{"formula": "cluster of 4 Ni atoms on bare CoSi2(111) ending in Si-Co-Si", "case": "lowest heaped or upright form", "xc": "r2SCAN+rVV10", "shortest Ni-Ni distance in the cluster [Å]": 2.31, "distance to the nearest surface Co atom [Å]": 2.33, "overall charge state of the cluster from Bader charge analysis [e]": 0.02, "cluster net spin magnetic moment from Hirshfeld analysis [μ_B]": 3.5, "energy to detach the cluster from the support with its shape held frozen (positive if bound) [eV]": 8.75}